Simulation summary

NiAgAl₂ (Fm3̄m) / r2SCAN meta-GGA / crystal density: 6.62 g/cm3 / cohesive energy: 3.93 eV atom⁻¹ / density of states at the Fermi level: 0.227 per eV per atom
Ta6B5S6 (P31m) / r2SCAN meta-GGA / crystal density: 8.48 g/cm3 / cohesive energy: 6.65 eV atom⁻¹ / density of states at the Fermi level: 0.201 per eV per atom
beryllium phosphide (Ibam) / r2SCAN meta-GGA / crystal density: 2.17 g/cm3 / cohesive energy: 3.95 eV atom⁻¹ [experimental value: Be3P2 (cubic, anti-Mn2O3 type, Ia-3): density = 2.25 g/cm³ (298 K)]
CsRbMgCd2Te4 (Pbam) / r2SCAN+rVV10 / crystal density: 4.91 g/cm3 / energy above the convex hull of competing phases: 2 meV/atom / cohesive energy: 2.75 eV atom⁻¹
Rh3Ir5Sb8Se6S2 (P1) / r2SCAN meta-GGA / crystal density: 9.56 g/cm3 / energy above the convex hull of competing phases: 13 meV/atom / cohesive energy: 4.47 eV atom⁻¹
Mg3CdTe4 (P-4m2) / r2SCAN+rVV10 / crystal density: 4.29 g/cm3 / energy above the convex hull of competing phases: 2 meV/atom / cohesive energy: 3.00 eV atom⁻¹
Li₃Zr₄Pt₄In₃Sn (R3m) / r2SCAN+rVV10 / crystal density: 10.05 g/cm3 / energy above the convex hull of competing phases: 9 meV/atom / cohesive energy: 5.23 eV atom⁻¹
CsIn₂Sb₂ (Immm) / r2SCAN+rVV10 / crystal density: 5.50 g/cm3 / cohesive energy: 2.73 eV atom⁻¹ / density of states at the Fermi level: 0.147 per eV per atom
Pt₃In₂Sb (P2₁2₁2₁) / r2SCAN+rVV10 / crystal density: 13.54 g/cm3 / energy above the convex hull of competing phases: 183 meV/atom / cohesive energy: 4.77 eV atom⁻¹ / density of states at the Fermi level: 0.34 per eV per atom
PbInSeI (R3m) / r2SCAN+rVV10 / crystal density: 6.38 g/cm3 / energy above the convex hull of competing phases: 65 meV/atom / cohesive energy: 3.00 eV atom⁻¹
GeAs₂Te₂Se₂ (R3̄m) / r2SCAN+D4 / crystal density: 5.95 g/cm3 / energy above the convex hull of competing phases: 54 meV/atom
Ge3Te4S2 (Fdd2) / r2SCAN meta-GGA / crystal density: 3.80 g/cm3 / energy above the convex hull of competing phases: 30 meV/atom / cohesive energy: 3.08 eV atom⁻¹